* α-cristobalite SiO2(101) with a single-silanol density of 4.9 nm⁻², band of the O-H stretch of hydrogen-bonded OH bonded to Si (the lower in wavenumber of 2 such; 2 modes per cell) at the reacting site after the step Ge-O-H* + HfCl4 → Ge-O-HfCl3* + HCl (earlier: GeCl4 binds at O-H and loses Cl as HCl, then H2O replaces the grafted group's Cl with OH, releasing HCl (three times)), 1.6 nm² supercell: rev-vdW-DF2 (remark: not checked against measurements; the product may have lower forms) I_IR per cell (E ⊥ surface) 200 km/mol